| Compound | Symmetry | Theory | Remark | Bulk over shear modulus | Longitudinal sound speed [km/s] | Transverse sound speed [km/s] | Mean sound speed [km/s] | Debye temperature [K] | Minimum lattice thermal conductivity [W/(m K)] |
|---|---|---|---|---|---|---|---|---|---|
| CaP3O9 | C2221, No. 20 | r²SCAN | - | 2.09 | 5.67 | 3.06 | 3.42 | 429 | 1.2 |
| Y3CoGa3Sn2 | P-62m | r²SCAN | metallic, and in good metals electrons carry most of the heat | 1.63 | 4.40 | 2.56 | 2.84 | 304 | 0.69 |
| LaYAu3 | Cmcm, No. 63 | r²SCAN | metallic, and in good metals electrons carry most of the heat | 4.40 | 3.12 | 1.30 | 1.47 | 151 | 0.38 |
| potassium hexafluoropalladate(IV) (K2PdF6) | P-3m1, No. 164 | r²SCAN | - | 2.04 | 3.78 | 2.06 | 2.30 | 280 | 0.74 |
| Ca11Re4O24 | I41, No. 80 | r²SCAN | - | 2.10 | 5.57 | 3.00 | 3.35 | 428 | 1.2 |
| Nb2Cr3Si | P63/mmc, No. 194 | r²SCAN | metallic, and in good metals electrons carry most of the heat | 1.88 | 7.40 | 4.13 | 4.60 | 572 | 1.5 |
| PdCuAu2 | P4/mmm | r²SCAN | metallic, and in good metals electrons carry most of the heat | 4.10 | 3.78 | 1.62 | 1.83 | 219 | 0.63 |
| Ba2Ir4Sn3Sb | P-4m2, No. 115 | r²SCAN | metallic, and in good metals electrons carry most of the heat | 3.09 | 3.78 | 1.80 | 2.02 | 211 | 0.50 |
| Sr4Pd3Pt | Pmm2, No. 25 | r²SCAN | metallic, and in good metals electrons carry most of the heat | 2.09 | 3.35 | 1.81 | 2.02 | 201 | 0.43 |
| ordered ZnSe0.75S0.25 | R3m, No. 160 | r²SCAN | - | 2.18 | 4.67 | 2.49 | 2.79 | 296 | 0.69 |
| Sc4FeSb | C2/c, No. 15 | r²SCAN | metallic, and in good metals electrons carry most of the heat | 2.31 | 4.73 | 2.48 | 2.77 | 295 | 0.69 |
| Mn4GeC2As | P-6m2 | r²SCAN | metallic, and in good metals electrons carry most of the heat | 2.02 | 6.00 | 3.27 | 3.65 | 482 | 1.4 |